Computed values

r²SCAN run on CrInO3 in No. 161 (remark: doubtful: it includes the strain energy of another functional's geometry) finished: enthalpy of formation = -2.1 eV atom⁻¹
r²SCAN run on CsGeBr2I in No. 38 finished: enthalpy of formation = -1.3 eV atom⁻¹
GGA-PBE run on Si5C3Ge2 in No. 119 finished: enthalpy of formation = 0.2 eV atom⁻¹
GGA-PBE run on Sn3PtP2 in No. 1 finished: enthalpy of formation = -0.2 eV atom⁻¹
PET-OMat-S (machine-learned potential) run on magnesium silicon arsenide (MgSiAs2) in No. 33 finished: enthalpy of formation = -0.3 eV atom⁻¹
vdW-DF-C09 run on HgSrCl3 in No. 161 finished: enthalpy of formation = -1.8 eV atom⁻¹
GGA-PBE run on ordered ZrGe0.5Si0.5O4 in No. 65 finished: enthalpy of formation = -2.6 eV atom⁻¹
PBE+U run on Ir2PrGdSi2 in No. 14 finished: enthalpy of formation = -0.9 eV atom⁻¹